1. WS2 [P63/mmc], +1.2% biaxial strain in the (0001) plane: optB88-vdW calculated smallest direct gap 1.601 eV; vs lab value: unstrained WS2 (P63/mmc): smallest direct gap 1.98 eV (300 K, A exciton transition energy, exciton binding not added)